- Fe4Al3Ge (P4/mmm), (001) surface, ending in half a plane of Ge over Fe: r²SCAN WF 5.03 eV
- Cu2Cd0.125Zn0.875GeS4 (Pmn21), random alloy: r²SCAN E_f -0.55 eV/atom